{"compound": "Ru3ZnSiGe", "space_group": "#139", "method": "HSE06 hybrid DFT", "remark": "doubtful: the cell and its end members may not have kept one structure", "mixing energy relative to Ru3ZnSi2 and Ru3ZnGe2 in the P4/mmm structure [meV per atom]": 15.36}
{"compound": "BiMoN3", "space_group": "#63", "method": "HISS", "computed Eg^dir [eV]": 2.342}